Ga3Al4P7 (space group R3m) (R3m order with 29% unlike pairs) was studied in DFT (r2SCAN), where its configurational energy relative to the ordered R3m structure containing 43% unlike pairs equals -0.782 meV per atom.